Computed values

Crystal	Symmetry	Functional	Magnetic moment [μB per atom]
SrRu3O9	P2_1/m	r²SCAN	0.00